{"compound": "stannite Cu2BeSnS4", "method": "DFT-r2SCAN", "rms displacement of S along c at 298 K [Å]": 0.088, "root mean square atomic displacement (S, ⊥ c, 298 K) [Å]": 0.091}
{"compound": "CaBiO(PO4)", "space_group": "P-1", "method": "DFT-r2SCAN", "vib. free energy (50 K) [meV per atom]": 76, "vib. free energy (100 K) [meV per atom]": 74, "vib. free energy (200 K) [meV per atom]": 64, "vib. free energy (298 K) [meV per atom]": 46, "vib. free energy (600 K) [meV per atom]": -42, "vib. free energy (1000 K) [meV per atom]": -213}
{"compound": "half-Heusler ZrCoBi", "system": "hole-type charge carriers", "method": "r2SCAN+SOC", "remark": "The undoped crystal's own electrons and holes change the coefficient by 10 μV/K or more up to 10¹⁹ per cm³ at 900 K, and the second set's often at heavier doping and lower temperature too. Those values hang on the gap, and on giving electrons and holes the same relaxation time. HSE06 gives these bands a gap of 1.24 eV", "Seebeck coefficient at 600 K and a carrier concentration of 1e+18 cm⁻³ [μV K⁻¹]": 799, "Seebeck coefficient at 600 K and a carrier concentration of 1e+19 cm⁻³ [μV K⁻¹]": 601, "Seebeck coefficient at 600 K and a carrier concentration of 1e+20 cm⁻³ [μV K⁻¹]": 405, "Seebeck coefficient at 600 K and a carrier concentration of 1e+21 cm⁻³ [μV K⁻¹]": 222}
{"compound": "LaMnN2", "space_group": "Pmmn", "system": "at 300 K", "method": "DFT-r2SCAN", "median mean free path (MFP) of heat-conducting phonons [nm]": 29, "median heat-carrier speed [km s⁻¹]": 3.2, "median phonon scattering time for heat-carrying modes [ps]": 9.3}
{"compound": "barium zinc arsenide Ba2ZnAs2", "space_group": "Ibam", "system": "hole-type charge carriers", "method": "HSE06+SOC", "Seebeck coefficient at 600 K and a carrier concentration of 1e+18 cm⁻³ [μV K⁻¹]": 688, "Seebeck coefficient at 600 K and a carrier concentration of 1e+19 cm⁻³ [μV K⁻¹]": 490, "Seebeck coefficient at 600 K and a carrier concentration of 1e+20 cm⁻³ [μV K⁻¹]": 294, "Seebeck coefficient at 600 K and a carrier concentration of 1e+21 cm⁻³ [μV K⁻¹]": 103}
{"compound": "silver indium aluminum telluride Ag2InAlTe4", "space_group": "I-4", "method": "r2SCAN+rVV10 and r2SCAN", "elastic stiffness C11 [GPa]": 60.4, "elastic stiffness C12 [GPa]": 40.1, "elastic stiffness C13 [GPa]": 41.4, "elastic stiffness C33 [GPa]": 57.5, "elastic stiffness C44 [GPa]": 20.6, "elastic stiffness C66 [GPa]": 20.9}
{"compound": "barium yttrium fluoride BaYF5", "space_group": "C2/c", "system": "n-type conduction", "method": "HSE06+SOC", "Seebeck coefficient at 900 K and a carrier concentration of 1e+18 cm⁻³ [μV K⁻¹]": -760, "Seebeck coefficient at 900 K and a carrier concentration of 1e+19 cm⁻³ [μV K⁻¹]": -562, "Seebeck coefficient at 900 K and a carrier concentration of 1e+20 cm⁻³ [μV K⁻¹]": -366, "Seebeck coefficient at 900 K and a carrier concentration of 1e+21 cm⁻³ [μV K⁻¹]": -184}
{"compound": "β-diplatinum silicide", "method": "r2SCAN+SOC", "remark": "The undoped crystal's own electrons and holes change the coefficient by 10 μV/K or more up to 10²¹ per cm³ at 300 K, up to 10²¹ at 600 K and up to 10²¹ at 900 K, and the second set's often at heavier doping and lower temperature too. Those values hang on the overlap, and on giving electrons and holes the same relaxation time. HSE06 gives these bands no gap", "Seebeck coefficient Sa of the undoped material at 300 K [μV K⁻¹]": 5, "Seebeck coefficient Sa of the undoped material at 600 K [μV K⁻¹]": 9, "Seebeck coefficient Sa of the undoped material at 900 K [μV K⁻¹]": 12, "intrinsic Seebeck coefficient along the c axis at 300 K [μV K⁻¹]": 10, "intrinsic Seebeck coefficient along the c axis at 600 K [μV K⁻¹]": 21, "intrinsic Seebeck coefficient along the c axis at 900 K [μV K⁻¹]": 29}
{"compound": "La2Bi4O9", "space_group": "P-3c1", "method": "DFT-r2SCAN", "remark": "has imaginary modes", "frequency of the most unstable phonon mode [cm⁻¹]": -92, "ω_max [cm⁻¹]": 587}
{"compound": "lithium sodalite (Li4Al3Si3O12Cl)", "system": "at 600 K", "method": "DFT-r2SCAN", "frequency below which phonons contribute 50% of κL in 100 nm grains [cm⁻¹]": 72, "frequency below which phonons contribute 90% of κL in 100 nm grains [cm⁻¹]": 240}
{"compound": "beta-gadolinium molybdate", "space_group": "P-421m", "system": "Mo 3d core electrons, reference: molybdenum, in space group 229", "method": "DFT-r2SCAN", "BE relative to the VBM [eV]": 229.53, "core-level shift [eV]": 1.63, "initial-state core-level shift [eV]": -0.51, "screening correction to the initial-state core-level shift [eV]": 2.14}
{"compound": "MgMn(CO3)2", "space_group": "R-3", "system": "at 600 K", "method": "r2SCAN+U", "phonon thermal conductivity [W/m·K]": 4.2, "lattice thermal conductivity without isotope scattering [W/m·K]": 4.2, "lattice contribution to the thermal conductivity with 100 nm grains [W/m·K]": 3.7, "phononic thermal diffusivity [mm²/s]": 1.2, "constant-volume volumetric heat capacity ρc_v [MJ/(m³ K)]": 3.48, "heat-capacity-weighted phonon–phonon linewidth in per cent of frequency": 3.2}
{"compound": "strontium vanadium oxide SrVO3", "space_group": "P-1", "method": "r2SCAN+U", "vib. free energy (50 K) [meV per atom]": 64, "vib. free energy (100 K) [meV per atom]": 62, "vib. free energy (200 K) [meV per atom]": 51, "vib. free energy (298 K) [meV per atom]": 32, "vib. free energy (600 K) [meV per atom]": -62, "vib. free energy (1000 K) [meV per atom]": -241}
{"compound": "gaudefroyite (Ca4Mn3O3(BO3)3(CO3))", "method": "r2SCAN+U", "E_form [eV/atom]": -2.72}
{"compound": "SrMn3(PO4)3", "space_group": "Imma", "method": "r2SCAN+U", "vib. free energy (50 K) [meV per atom]": 85, "vib. free energy (100 K) [meV per atom]": 83, "vib. free energy (200 K) [meV per atom]": 75, "vib. free energy (298 K) [meV per atom]": 60, "vib. free energy (600 K) [meV per atom]": -17, "vib. free energy (1000 K) [meV per atom]": -173}
{"compound": "strontium vanadium nitride Sr3VN3", "space_group": "Cmcm", "method": "DFT-r2SCAN", "remark": "without LO-TO splitting", "highest phonon wavenumber at q = 0 (without LO–TO splitting) [cm⁻¹]": 753}